Q: What does r²SCAN molecular dynamics give for the recoil ejection of HfCl from the surface of initially bare monoclinic HfO2(-111), then modified (O replaced by 2 Cl: 1.5 per nm²) (kick along the outward normal to the group HfCl as a whole with ligands that it shared with its neighbours, which has 6 Hf-O, 1 Hf-Cl and 1 Cl-Hf bonds to the surface and whose Hf lies 2.49 Å below the highest atom, 1.31 nm² cell at 0 K, one trajectory after a recoil of 24.13 eV)?
A: The potential energy gain after 12.79 fs is 2.00 eV, the potential energy gain after 23.01 fs is 3.72 eV, the potential energy gain after 35.84 fs is 5.31 eV, the potential energy gain after 49.49 fs is 6.97 eV, the potential energy gain after 64.42 fs is 7.89 eV and the potential energy gain after 79.08 fs is 8.77 eV.